Computed values

Within r2SCAN + a Boltzmann size-effect model, orthorhombic MoCo₂B₄ (space group Immm) ((010) single crystal, transport along [100], fully diffuse surface scattering (p = 0)) (remark: not checked against measurements; its bulk resistivity comes from a calculation that missed its lab check) is found to have a resistivity of a 5 nm wide square wire at 295 K of 37.9 μΩ cm, a resistivity of a 10 nm wide square wire at 295 K of 24.3 μΩ cm and a resistivity of a 20 nm wide square wire at 295 K of 17.2 μΩ cm.
α-molybdenum monoboride ((101) single crystal, transport along [010], fully diffuse surface scattering (p = 0)) was studied in r2SCAN + a Boltzmann size-effect model (remark: not checked against measurements; its bulk resistivity comes from a calculation that missed its lab check), where its resistivity of a 5 nm wide square wire at 295 K equals 30.2 μΩ cm, its resistivity of a 10 nm wide square wire at 295 K equals 21.0 μΩ cm and its resistivity of a 20 nm wide square wire at 295 K equals 16.3 μΩ cm.
MoB-type tungsten monoboride ((001) single crystal, transport along [100], fully diffuse surface scattering (p = 0)) was studied in r2SCAN + a Boltzmann size-effect model (remark: not checked against measurements; its bulk resistivity comes from a calculation that missed its lab check), where its resistivity of a 5 nm wide square wire at 295 K equals 31.5 μΩ cm, its resistivity of a 10 nm wide square wire at 295 K equals 22.3 μΩ cm and its resistivity of a 20 nm wide square wire at 295 K equals 17.5 μΩ cm.